{"compound": "amorphous InGaZnO4 (a-InGaZnO4)", "system": "O atom (neighbours Ga at 1.81 Å (which has 4 O), In at 2.12 Å (6 O), In at 2.32 Å (6 O)), quenched structure 5, no defects, broadening of 1 eV, energy axis shifted so the ZnO peak matches experiment", "method": "r²SCAN with a full core hole", "remark": "such values missed their lab check; a learned potential made the glass", "E_onset (O K-edge, σ = 0.25 Mb) [eV]": 531.50, "intensity-weighted mean energy of the O K-edge absorption (528–548 eV) [eV]": 538.62, "energy of the 1st of 5 peaks in the oxygen K-edge X-ray absorption spectrum [eV]": 533.3, "O K-edge NEXAFS peak energy (2nd peak out of 5) [eV]": 534.9, "position of the 3rd of 5 oxygen K-edge X-ray absorption peaks [eV]": 537.9, "O K-edge XAS peak position (4th of 5 peaks) [eV]": 542.9}